Nb3WO8 in Cmmm (+2% biaxial strain in the (010) plane) was studied in PBEsol, where its density of states within about 0.4 eV of the Fermi level equals 0.475 states/eV per atom, its energy relative to the unstrained cell equals 16.54 meV/atom and its mean in-plane stress, positive in tension equals 11.59 GPa.
Within MACE-MPA-0 (machine-learned potential), RuNiSi2 in P21 is found to have a volume of 12.2 Å³/atom.